Within optB88-vdW, Hf2Se3Te in P3m1 (remark: doubtful: it includes the strain energy of another functional's geometry) is found to have an E_f of -1.24 eV/atom.
Mg3PCl3 in Pm-3m was studied in PET-OMat-S (machine-learned potential), where its E_f equals -1.49 eV/atom.
Within DFT (PBEsol), SnGe6Si in I-4 (+2% biaxial strain in the (001) plane) is found to have a lowest zone-center optical phonon frequency (negative if imaginary) of 68.40 cm-1.
Within DD-r2SCANH, ScGaAlN3 in Imm2 (at 2.5 GPa) is found to have a calculated band gap of 3.21 eV.
Within r2SCAN+D3(BJ)-ATM, NaLi2VS2Se2 in Cmm2 is found to have a low-frequency dielectric constant of 4.2.
Within HSE06 hybrid DFT, CuRu2W in #40 is found to have a cell volume per atom of 13.5 Å^3/atom.
Sc4Zn3CuSn4 in Imm2 was studied in PET-OMAD-S (machine-learned potential), where its E_f equals -0.50 eV/atom.
Within HSE06 hybrid DFT, Cu2AuLa in #160 is found to have a mean density of states in a window of roughly ±0.2 eV centred on EF of 0.513 states/eV per atom and an average electron speed at the Fermi level of 4.870 10⁵ m/s.
Within RPA@r2SCAN, Hf2S3Se in Pm is found to have an E_f of -1.74 eV/atom.
Within r2SCAN+D3(BJ), Sc2Se3 in #148 is found to have a cell volume per atom of 24.1 Å^3/atom.
AuLaS2 in #12 was studied in DFT-LDA, where its E_f equals -1.36 eV/atom.
Within TPSSh, ordered SrSe0.25Te0.75 in #65 (on the lattice of Ca4SeTe3) is found to have a calculated band gap of 1.90 eV.